* amorphous hydrogenated silicon carbonitride (a-SiCN:H) containing 39 at.% hydrogen (Si$_{36}$N$_{22}$C$_{28}$H$_{54}$ model), reaction Si-N + CH3OH → Si-OCH3 + H-N of one molecule with one Si-N bond, at one 1.79 Å bond picked for a low product, with the attacked Si bonded to 4 N, and the leaving N to 3 Si at angles of 112° and 127° to the bond, in the product: r2SCAN+rVV10 (remark: the glass is a bond-switching model) distance of the departing nitrogen atom from the attacked silicon atom 3.26 Å, distance of the molecule's oxygen atom from the attacked silicon atom 1.65 Å, distance between the O of the molecule and the transferred H 3.94 Å, N(leaving)–H(transferred) distance 1.01 Å
* the gas-phase dissociative ionization e⁻ + TaO(OMe)3 → TaO(OMe)2⁺ + OCH3 + 2 e⁻: ωB97M-V//ωB97X-D3(BJ) (remark: not checked against measurements) thermochemical threshold at 0 K 12.21 eV
* non-crystalline HfO$_{2}$ with 6.7 surface OH groups per square nanometer, reaction O-H* + HfCpCl3 → O-Hf(C5H5)Cl2* + HCl (HfCpCl3 = trichloro(cyclopentadienyl)hafnium), 1.19 nm² surface unit cell, gas-phase pressure of 10 Pa: transition-state theory on HSE06-D3(BJ)//r2SCAN+rVV10 (remark: r2SCAN+rVV10 missed its lab check on sticking probabilities; from a constrained structure, not a true saddle; one patch of a glass that a learned potential made; with estimated vibrations) log10 of the first-order rate constant for reaction of the adsorbed species, in s⁻¹, at 250 °C 2.2
* SiO$_{2}$(101) (α-cristobalite, single SiOH: 4.9 nm⁻²), C atom (in C10H29N4Ta; bonded to 3 H and C; one of 3 alike) of reacted Ta(NtBu)(NMe2)3 (turned into C10H29N4Ta (with H2 from the slab, on O)), coverage 0.61 × 10¹⁴ cm⁻²: PBEsol ΔSCF on r2SCAN+rVV10 geometries (remark: not checked against measurements; other products may be lower) core-level C 1s binding-energy shift (relative to C bonded to 3 H and C in gaseous Ta(NtBu)(NMe2)3) 0.60 eV
* fcc aluminium: r2SCAN + Boltzmann transport carrier mean free path of the electrons at 295 K, as the ρλ product over the electron-phonon resistivity 24.7 nm, current-weighted electron mean free path at 295 K 27.0 nm
* CH$_{3}$CH$_{2}$CH$_{3}$* -> CH$_{3}$CH$_{2}$CH$_{2}$* + H* on γ-TiAl(110) with Al termination: rev-vdW-DF2 (remark: this method missed its lab check) activation energy from the adsorbed reactant 1.49 eV, TS energy vs. gas-phase reactant 1.23 eV
* gas-phase reaction BMe2(nBu) → BHMe2 + C4H8, C4H8: 1-butene: CCSD(T)//PBE0-D3(BJ) (remark: the same calculation in ωB97M-V missed its lab check) enthalpy of activation, ΔH‡, at T = 298 K for one step 130.2 kJ/mol
* reaction 1/2 [RhCl(PF3)2]2(g) + 4/3 AlH3(N(CH3)3)(g) → RhAl(s) + 1/3 AlCl3(g) + 4/3 N(CH3)3(g) + 2 PF3(g) + 2 H2(g): optB88-vdW//rev-vdW-DF2 (remark: this method missed its lab check, putting depositions too far uphill) E$_{elec}$(products) − E$_{elec}$(reactants) -1.81 eV, Gibbs free energy of reaction at 200 °C and 1 bar partial pressure of each gas -4.55 eV, Gibbs free energy of reaction at 300 °C and 1 bar partial pressure of each gas -5.07 eV, Gibbs free energy of reaction at 400 °C and 1 bar partial pressure of each gas -5.59 eV
* pair of neutral I and Ir atoms in vacuum, most stable electronic state found, plus sign indicates excess positive charge on the Ir side: scalar-relativistic r2SCAN dipole at 1.5 Å internuclear separation 0.02 D, dipole at 1.6 Å internuclear separation 0.13 D, dipole at 1.8 Å internuclear separation 0.16 D, dipole at 2 Å internuclear separation 0.27 D, dipole at 2.2 Å internuclear separation 1.32 D
* bare Ru(0001), ordered monolayer of the thiol C7H8S (R-SH → RS* + ½ H2, R = benzyl): optB88-vdW on rev-vdW-DF2 geometries (remark: this kind of calculation missed its lab check) grafting density giving the lowest per-molecule energy (of 3.17, 3.97 and 4.54) 3.17 molecules/nm²
* Si–N bond cleavage in Si(NHSiH$_{3}$)(OSiH$_{3}$)(OH)-NHSiH$_{3}$ (silicon oxynitride cluster model) via acid hydrolysis with H$_{3}$O⁺ in water, plus 3 explicit H2O, etchant conc. 1 M, proceeding associatively: ωB97M-V/C-PCM//B3LYP-D4 (remark: this method missed its lab check) Gibbs free energy of the product complex relative to the separated reactants at 25 °C -32.7 kJ/mol
* non-crystalline InGaZnO$_{4}$ with 6.9 surface OH per nm², reaction O-H* + HfCl4 → O-HfCl3* + HCl (first ligand exchange), 1.16 nm² surface cell: rev-vdW-DF2//r2SCAN+rVV10 (remark: not checked against measurements; one patch of a glass that a learned potential made) net reaction energy including product desorption, from separated reactants to separated products -1.12 eV, energy of the adsorbed products relative to the separated reactants, before desorption -1.53 eV, desorption energy of the volatile product 0.42 eV
* extra Al in BPSG doped at 3 B and 2 P per 14 Si, q = +3 e, Fermi level in mid-gap, arithmetic mean over the global-minimum sites of the cells: HSE06 on r2SCAN geometries (remark: not checked against measurements; the glass is a bond-switching model) incorporation energy relative to an isolated Al atom -1.56 eV
* non-crystalline Ta$_{2}$O$_{5}$ with 4.7 surface OH groups per square nanometer, reaction [C5H13O2Si]* + Ru(tmm)(CO)3 → [C5H13O2Si]Ru(tmm)(CO)2* + CO (Ru(tmm)(CO)3 = tricarbonyl(trimethylenemethane)ruthenium) at a full inhibitor layer of trimethoxy(propyl)silane (bound by Si(nPr)(OMe)3 + H* → SiC5H13O2* + CH4O; 1.6 per nm²), less one molecule per cell,, 1.27 nm² supercell: r2SCAN+rVV10 (remark: not checked against measurements; an unconfirmed saddle; one patch of a glass that a learned potential made; the slab has a lower form) transition-state energy relative to the separated reactants 1.33 eV, energy barrier with respect to the adsorbed state 2.05 eV
* Ti on In's site with added H near the interface of amorphous HfO2 on amorphous In3GaZn2O8, 3.1 Å into the amorphous In3GaZn2O8 from interface 1: r2SCAN (remark: one site in one model; not checked against measurements) energy gain on capture of a free H atom (positive if bound), Fermi level at the a-In$_{3}$GaZn$_{2}$O$_{8}$ valence band maximum 4.00 eV, energy required to remove the H atom to a free atom, with the Fermi level at midgap of amorphous In$_{3}$GaZn$_{2}$O$_{8}$ 3.41 eV, binding energy of H relative to a free H atom (positive if bound), Fermi level at the CBM of amorphous In$_{3}$GaZn$_{2}$O$_{8}$ 2.82 eV
* wurtzite Al0.75Sc0.25N with Gd on 2.08% of the cation sites, stress-free, one quasi-random Al35Sc12GdN48 cell: r2SCAN+rVV10 (remark: this method missed its lab check) ε$_{xx}$^∞ (x ⊥ c) 4.88, ion-clamped dielectric constant parallel to c 5.07
* wurtzite AlN (P63mc), interstitial H, net spin 0 μB at charge +1 and 1 μB at charge 0, in a metastable form at charge +1: DD-r2SCAN (remark: one charge is never the lowest (negative U)) (+/0) thermodynamic transition level above the valence band edge 4.42 eV, (+/0) thermodynamic transition level below the conduction band edge 2.23 eV
* reaction Rh(C2H4)2(Cp)* → Rh(C2H4)(Cp)* + C2H4* on Rh(111) precovered with 3.8 NH per nm², surface cell area 1.57 nm²: RPBE//rev-vdW-DF2 (remark: any barrier to entering the layer is left out; only an estimate, as no saddle converged) TS energy vs. gas-phase reactant 1.78 eV
* 1,5-cyclooctadiene (cod) adlayer on Ir(211), 1.82 nm² cell, cod: 1,5-cyclooctadiene: rev-vdW-DF2 work function at a coverage of 2.2 per nm² 3.88 eV, q$_{Bader}$ per adsorbate (average, 2.2 nm⁻²) -0.22 e, work function at a coverage of 2.7 per nm² 3.99 eV, q$_{Bader}$ per adsorbate (average, 2.7 nm⁻²) -0.17 e, work function at a coverage of 3.3 per nm² 4.25 eV, q$_{Bader}$ per adsorbate (average, 3.3 nm⁻²) -0.13 e
* single Cs atom on free-standing monolayer 1H-MoS$_{2}$ with a V_MoS6 vacancy complex (one Mo and its six S neighbours missing): HSE06+rVV10 on r2SCAN+rVV10 geometries (remark: not checked against measurements; the empty opening is metastable; assumes that the spin changes freely) E$_{b}$ for penetration through the sheet, from the landing site 1.79 eV
* amorphous Si3N4 with 4.3 NH2 and 4.3 NH per nm², reaction N-H* + Hf(NMe2)4 → N-Hf(NMe2)3* + HNMe2 (Hf(NMe2)4 = tetrakis(dimethylamido)hafnium) at a full inhibitor layer of butyltrihydroxysilane (bound by Si(nBu)(OH)3 + NH2* → SiC4H11O3* + NH3; 3.4 per nm²), less one molecule per cell,, 1.16 nm² cell: optB88-vdW//r2SCAN+rVV10 (remark: not checked against measurements; its edge-sharing tetrahedra may be unusually reactive; one patch of a glass that a learned potential made; the reference layer relaxed to a lower form; the separated products may be too high; the slab has a lower form) net reaction energy with reactants and products at infinite separation -0.33 eV
* m-zirconium oxide, Cl-on-O substitution, charge 0, spin 1/2, on the O site with 3 Zr at a mean 2.09 Å, about C1 symmetry, nucleus: Cl with 3 Zr at 2.44 to 2.60 Å and 3 O at 2.64 to 2.71 Å, part of the defect, 2.44 Å from the atom with the most spin: r2SCAN on HSE06 geometries (remark: the isotropic part lacks core polarization; in a test radical the isotropic part was over 25% off the all-electron value) a$_{iso}$(³⁵Cl) -2.06 MHz, b(³⁵Cl) (with A∥ = a + 2b) -0.23 MHz
* CHC(O)CHC adsorbed on Mo(110): r2SCAN+rVV10//rev-vdW-DF2 (remark: the same calculation in rev-vdW-DF2 missed its lab check) formation energy relative to CH$_{4}$(g), H$_{2}$O(g) and H$_{2}$(g) 3.59 eV
* an isolated pair of neutral K and Zn atoms, lowest electronic state found: scalar-relativistic r2SCAN energy of the highest occupied orbital at an internuclear distance of 3 Å -2.50 eV, energy of the highest occupied orbital at an internuclear distance of 3.25 Å -2.54 eV